Calculated properties

r²SCAN predicts that LaMg₅Ag₄ in P4/mmm, no. 123 has an enthalpy of formation of -0.18 eV atom⁻¹.
r2SCAN+U predicts that CaLa₂Fe₃O₉ in Pnma, no. 62 has an electron DOS effective mass of 1.9 m_e, an effective conduction band density of states (300 K) of 6.7e+19 per cm³, an energy difference from the first conduction band to the next with the same spin of 0.43 eV, a hole effective mass of 1.1 m_e, a hole density-of-states effective mass of 2.1 m_e and an effective density of states in the valence band at 300 K of 7.9e+19 per cm³.
r²SCAN gives Sr2PdZnN in P21/m a stiffness coefficient c44 of 19.9 GPa, a stiffness coefficient c55 of 22.4 GPa, a stiffness coefficient c66 of 18.5 GPa, a stiffness coefficient c15 of -0.4 GPa, a stiffness coefficient c25 of -0.1 GPa and a stiffness coefficient c35 of 8.2 GPa.
r2SCAN shifted to the HSE06 gap predicts that LiRaPO4 in P31c has a static refractive index n(0) of 1.65, an optical dielectric constant of 2.71, an index of refraction at 589 nm of 1.66, a long-wavelength birefringence of 0.006, a birefringence Δn at 589 nm of 0.007 and an Abbe number of 73.